PET-MAD-S 1.6 (machine-learned potential) run on In₂AlGaAs₃Sb (Amm2, no. 38), Amm2 ordered phase, 50% dissimilar pairs finished: ΔHf = -0.36 eV per atom